Simulation summary

Within r2SCAN meta-GGA, barium at the lanthanum position (site 2 of 2) in La$_2$YScO$_6$ (R3) (1 in 6) is found to have a unit-cell parameter a of 5.961 Å, a lattice constant c of 15.02 Å, an average distance from the impurity site to the 6 nearest atoms of 2.660 Å and a relative change in volume per atom of 1.718 %.
A neutral boron interstitial in Nb$_3$SiN (Cmcm) (30-atom cell) was studied in r2SCAN meta-GGA, where its N(E) within ~0.4 eV of E$_F$ equals 0.445 states/eV per atom.
Within GGA-PBEsol, platinum at the palladium position in Sr$_2$Pd (I4/mmm) (1 in 9) is found to have a substitution energy of -0.53 eV.
Within BEEF-vdW, the (001) PtSbAs surface (P2$_1$/c) (9.4 Å film) is found to have a N(E) within ~0.2 eV of E$_F$ of 0.386 states/eV per atom.
Within MS1, neutral antisite niobium on the iron sublattice in Nb$_2$FePtSn$_2$ (I$\bar{4}$2d) (24-atom cell, from the pure elements) (remark: doubtful: it includes the strain energy of another functional's geometry) is found to have a formation enthalpy of 3.39 eV.
Within mTASK, Cd$_4$HgSeTe$_4$ (Cm) is found to have a calculated largest energy gap near the Fermi level of 1.253 eV and a calculated energy separation between the highest filled and lowest empty states of 1.253 eV.
the (100) SnHg$_3$Se$_4$ surface (I$\bar{4}$2m) (15.7 Å film) was studied in r2SCAN meta-GGA, where its calculated energy gap equals 0.36 eV.
NbW$_3$Al$_2$N$_6$ (P1) was studied in GGA-PBEsol (remark: doubtful: it relaxed to a cell whose proportions differ from the given one's by over 8%), where its N(E) within ~0.4 eV of E$_F$ equals 0.407 states/eV per atom.
Within PBEsol+DMFT, ScSbNi$_2$O$_6$ (R3) is found to have a largest screened d-shell local moment in the paramagnetic phase of 1.882 μ_B and a largest instantaneous d-shell magnetic moment of 1.918 μ_B.
Within r2SCAN meta-GGA, sulfur at the oxygen position in Ca$_3$BSbO$_3$ (P6$_3$/mmc) (1 in 18) is found to have a unit-cell parameter a of 5.197 Å, a lattice constant c of 12.80 Å, an average distance from the impurity site to its closest neighbour of 1.794 Å and a relative change in volume per atom of 3.072 %.
Within r2SCAN meta-GGA, Ni$_2$Cu$_7$ (P$\bar{6}$2m) is found to have a N(E) within ~0.4 eV of E$_F$ of 0.637 states/eV per atom.
Within HSE06 hybrid DFT, phosphorus at the nitrogen position in Ti$_4$SnSiN$_2$ (P$\bar{6}$m2) (1 in 8) is found to have a substitution energy of 2.59 eV.